the gas-phase abstraction Ir(EtCp)(cod) + CH3 → Ir(cyclo[C(CH2CH2)CHCHCHCH])(cod) + CH4, cod: 1,5-cyclooctadiene / ωB97M-V//ωB97X-D3(BJ) (remark: this method missed its lab check on transition metals' reaction enthalpies) / enthalpy of reaction at 298 K -15.3 kJ mol⁻¹ / ΔG_r at 1 bar and 100 °C -14.9 kJ mol⁻¹ / ΔG_r at 1 bar and 200 °C -14.9 kJ mol⁻¹ / ΔG_r at 1 bar and 300 °C -14.8 kJ mol⁻¹ / ΔG_r at 1 bar and 400 °C -14.7 kJ mol⁻¹
gas-phase reaction Y(OMe)3 + NH3 → Y(NH2)(OMe)2 + MeOH / ωB97M-V//PBE0-D3(BJ) (remark: not checked against measurements) / reaction enthalpy at 298 K 78.3 kJ mol⁻¹ / Δ_rG (298 K, 1 bar) 79 kJ mol⁻¹ / Δ_rG (500 K, 1 bar) 78 kJ mol⁻¹ / Δ_rG (700 K, 1 bar) 77 kJ mol⁻¹
gas-phase reaction SiH3CH2CHCH2 → CH2CCH2 + SiH4 / ωB97M(2)//PBE0-D3(BJ) (remark: not checked against measurements) / reaction enthalpy at 298 K 158.7 kJ mol⁻¹
gas-phase reaction BMe2(NHtBu) → BMe2(NH2) + Me2C=CH2 / ωB97M(2)//PBE0-D3(BJ) (remark: not checked against measurements) / reaction enthalpy at 298 K 59.2 kJ mol⁻¹
the gas-phase reaction P(NiPr2)3 → PH(NiPr2)2 + iPrN=CMe2 / ωB97M(2)//PBE0-D3(BJ) (remark: not checked against measurements) / reaction enthalpy at 298 K 58.9 kJ mol⁻¹
gas-phase reaction Ta(NtBu)(NEtMe)3 + H2 → Ta(NtBu)H(NEtMe)2 + HNEtMe / ωB97M(2)//PBE0-D3(BJ) (remark: not checked against measurements) / reaction enthalpy at 298 K 82.5 kJ mol⁻¹
gas-phase ligand exchange SiH3N(CH3)2 + Al(N(CH3)2)3 → SiH2(N(CH3)2)2 + AlH(N(CH3)2)2 / PW6B95-D3(BJ)//ωB97X-D3(BJ) (remark: not checked against measurements) / enthalpy of reaction at 298 K 7.1 kJ mol⁻¹
gas-phase reaction RhHBr2 → RhBr + HBr / ωB97M-V//PBE0-D3(BJ) (remark: not checked against measurements; unsure, as CCSD(T) disagrees; a ground state's spin is unsure; spin-orbit coupling is treated only roughly) / reaction enthalpy at 298 K 102.4 kJ mol⁻¹ / Δ_rG (298 K, 1 bar) 64 kJ mol⁻¹ / Δ_rG (500 K, 1 bar) 37 kJ mol⁻¹ / Δ_rG (700 K, 1 bar) 10 kJ mol⁻¹